rev-vdW-DF2 predicts that PH adsorbed on Rh(211) has a smallest bond length between P of the adsorbate and Rh of the surface of 2.31 Å and an internal P-H bond length of the adsorbate of 1.43 Å.